Simulation summary

1. IrAgCuAl9 (P4mm), neutral C interstitial defect (C_i), 24-atom supercell, elemental reference states: DFT-PBE (remark: doubtful: it includes the strain energy of another functional's geometry) defect formation enthalpy ΔHf 1.1 eV
2. Pd, (311) film, about 10 Å thick: DFT-PBEsol WF 5.0 eV
3. WMo2ReS8 (Pmm2), In at the Mo position (In_Mo) (site 1 of 2), 1 out of 4: r²SCAN+D3(BJ) (remark: doubtful) electronic density of states near the Fermi level (within about 0.4 eV) 0.179 states/eV per atom
4. WPSb (Cmc21), (010) surface plane, 6.0 Å thick film: DFT-PBEsol average distance from each atom to its closest neighbor 2.479 Å, slab thickness between the outermost nuclei 5.777 Å, minimum nearest-neighbour distance 2.337 Å
5. 3R-MoSSe, ultrathin sheet, thickness of 2 layers: HSE03 (remark: doubtful) ionization potential 4.8 eV
6. ordered CdS0.5Te0.5 (P3m1): DFT-r2SCAN (remark: doubtful: it includes the strain energy of another functional's geometry) enthalpy of formation -0.6 eV per atom
7. Ti4HgPbC2 (P-6m2), neutral interstitial Ti (Ti_i), 32-atom supercell: DFT-PBEsol largest displacement magnitude among host-lattice atoms 0.459 Å
8. Li3AuS2 (Ibam), (010) surface, 5.6 Å film: DFT-PBEsol average distance from each atom to its closest neighbor 2.381 Å, slab thickness between the outermost nuclei 4.405 Å, minimum nearest-neighbour distance 2.333 Å